Calculated properties

Formula, Case, Method, Remark, Result
free-standing (011) slab of antipolar orthorhombic (Pbca) ZrO2 with 8 cation layers, "indexed on a 10.1 × 5.3 × 5.1 Å cell, with 3 H2O taken up on each face per 74 Å² cell", r2SCAN+rVV10, this method missed its lab check, "surface energy γ (mean of both faces, relative to the crystal and free H2O at 0 K) 0.67 J/m²; adsorption energy per H2O relative to the bare film (negative if favorable) -1.969 eV"
T-phase (P42/nmc) HfO2 (110) film with 6 layers of metal ions and vacuum on both sides, "indexed on a 3.6 × 3.6 × 5.2 Å cell, with 1 × (3 O replaced by 2 N) on each face per 26 Å² cell", r2SCAN+rVV10, not checked against measurements; it may have no barrier to the lower form; only metastable, "surface energy γ (mean of both faces, relative to the crystal and free NH3 and H2O at 0 K) 5.31 J/m²; formation energy relative to bulk monoclinic P21/c and gas-phase NH3 and H2O at 0 K 1564.4 meV per cation; relative energy (vs. this slab's lowest-energy structure found) 48 meV per cation; magnitude of the vacuum-level step across the film 0.00 eV"
a free-standing (010) film of 2 cation layers cut from monoclinic (P21/c) Hf0.5Zr0.5O2, "Hf and Zr in alternate planes, bare", LDA on r2SCAN+rVV10 geometries, not checked against measurements; it may have no barrier to the lower form; only metastable, surface energy γ (mean of both faces) 2.34 J/m²; excess energy over the monoclinic bulk crystal (space group P21/c) 1936.9 meV per cation; magnitude of the vacuum-level step across the film 0.27 eV